Computed values

- monoclinic HfO2 in #14, As at the Hf position (As_Hf), spin-polarized, total moment 1 μB at charge state -4 and 0 μB at charge state -5: HSE06 hybrid DFT (remark: it has rearranged away from the named sites; one charge is never the lowest (negative U); such values missed their lab check) relaxation energy (charge -4, from the geometry of charge -5) 0.87 eV, Huang Rhys factor (charge -4, from the geometry of charge -5) 31, effective phonon energy (charge -4, along the -4/-5 configuration coordinate) 21 meV, relaxation energy (charge -5, from the geometry of charge -4) 0.86 eV, Huang Rhys factor (charge -5, from the geometry of charge -4) 30, effective phonon energy (charge -5, along the -4/-5 configuration coordinate) 21 meV